hexagonal molybdenum nitride (MoN) in P6$_3$/mmc, (10$\bar{1}$0) surface plane, 9.9 Å thin film by DFT-PBE → average nearest-neighbour interatomic distance 2.128 Å, height difference between the highest and lowest nuclei in the film 8.816 Å, separation of the closest pair of atoms 2.096 Å
monoclinic Co-Cu-Au-In compound Co$_2$CuAu$_3$In$_6$ in P2/m by DFT-PBE → electronic density of states near the Fermi level (within about 0.4 eV) 0.500 states/eV per atom, DOS spin polarization near E$_F$ -24.70 %, largest single-site spin moment (m$_{max}$) 0.978 μB, excess enthalpy over a mechanical mixture of Cmmm CoAuIn$_2$ and Cmmm CuAuIn$_2$ -8.154 meV atom⁻¹
monoclinic ordered SiAs$_{0.5}$P$_{0.5}$ in Cm, nanosheet, 1L by PBE+D3(BJ) → computed lowest direct bandgap 1.716 eV
orthorhombic molybdenum platinum silicide (MoPt$_2$Si$_3$) in Pmc2$_1$, Zn$_{Pt}$ (5-fold site), 1 out of 8 by DFT-PBE → a 3.501 Å, cell length b 9.241 Å, cell parameter along the c axis 5.546 Å, ⟨d⟩ from the doped site to its 5 NNs 2.558 Å, change in cell volume per atom -0.033 %
LuNbO4 in P2/c, (001) surface, 10.4 Å film by DFT-PBEsol → average nearest-neighbour interatomic distance 1.935 Å, height difference between the highest and lowest nuclei in the film 9.799 Å, separation of the closest pair of atoms 1.834 Å
trigonal copper zinc oxide (CuZnO$_2$) in P3m1, (11$\bar{2}$0) surface plane, 6.4 Å thin film by PBE+U → electronic density of states near the Fermi level (within about 0.2 eV) 0.409 states/eV per atom
HgZn4Se4Te in Imm2, (100) surface, 4.2 Å film by DFT-PBE → electron affinity (EA) 3.80 eV
rhombohedral ordered Al$_{0.5}$Ga$_{0.5}$F$_3$ in R$\bar{3}$ by PET-MAD-S 1.6 (machine-learned potential) → formation energy -3.40 eV atom⁻¹
cubic titanium silver zinc phosphide (TiAgZn$_3$P$_4$) in P$\bar{4}$3m, S$_{P}$, 1 out of 16 by PET-OMat-S (machine-learned potential) → substitutional energy -1.58 eV
tetragonal strontium scandium sulfide (Sr$_3$Sc$_2$S$_6$) in I4/mmm by PET-MAD-S 1.6 (machine-learned potential) → formation energy -2.28 eV atom⁻¹
rhombohedral lithium magnesium mercury germanide (Li$_4$MgHg$_2$Ge) in R3m, (11$\bar{2}$0) surface plane, 4.6 Å thin film by r2SCAN+SOC (remark: doubtful: it includes the strain energy of another functional's geometry) → surface energy 0.63 J/m^2
TiNb2MoSi8 in C222, neutral Si vacancy (next to 1 Mo, 3 Nb, 9 Si and 1 Ti), 24-atom cell, from the pure elements by PET-OMAD-S (machine-learned potential) → formation energy 1.91 eV
body-centered tetragonal In, (001) surface plane, 9.0 Å thin film by DFT-PBEsol → surface energy 0.49 J/m^2; vs experimental value: In (I4/mmm): mean surface energy = 0.6 J/m²
rhombohedral Al$_2$NP in R3m, (11$\bar{2}$0) surface plane, 3.5 Å thin film by DFT-HSE06 → computed bandgap 3.55 eV
Ta2Nb2C3 in R3m, V substituting for Ta (3-fold site), 1 in 8 by DFT-r2SCAN → electronic density of states near the Fermi level (within about 0.4 eV) 0.335 states/eV per atom
Al-Co compound Al$_3$Co, (111)-oriented film, around 11 angstroms thick, outermost aluminum swapped out for antimony by DFT (LDA) → work function φ 3.90 eV
rutile-type ZrO$_2$ in P4$_2$/mnm by DFT-PBEsol → a 4.852 Å, cell parameter along the c axis 3.240 Å
rhombohedral ordered CdS$_{0.6}$Se$_{0.4}$ in R3m, (11$\bar{2}$0) surface plane, 4.2 Å thin film by DFT-PBEsol → surface energy 0.32 J/m^2
wurtzite AlSb in P63mc, (10-10) surface, 3.8 Å film by PET-OMAD-S (machine-learned potential) → surface energy 0.51 J/m^2
rhombohedral gallium germanide (Ga$_3$Ge$_2$) in R$\bar{3}$m, Ge$_{Ga}^{0}$ (next to 9 Ga and 3 Ge), in the gallium-rich limit, using a cell of 35 atoms by DFT-PBEsol (remark: doubtful: it includes the strain energy of another functional's geometry) → formation energy -0.11 eV
tetragonal yttrium silver telluride (YAgTe$_2$) in P$\bar{4}$2$_1$m, (100) surface plane, 3.5 Å thin film by MACE-MPA-0 (machine-learned potential) → surface energy 0.44 J/m^2
rhombohedral Fe-Pd compound FePd in R$\bar{3}$m, (10$\bar{1}$0) surface plane, 6.2 Å thin film by DFT-PBEsol → surface energy 2.03 J/m^2
monoclinic ordered CdS$_{0.5}$Se$_{0.375}$Te$_{0.125}$ in Pm, S$_{Se}^{0}$ (site 3 of 3), 32 atoms per supercell by DFT-PBE → mean outward relaxation of the nearest neighbours around the defect -0.078 Å, greatest distance moved by any host atom 0.080 Å
Si, Al$_{Si}$, doped with 1.85% aluminum by DFT-PBEsol → a 5.451 Å, ⟨d⟩ from the doped site to its 4 NNs 2.416 Å, change in cell volume per atom 0.557 %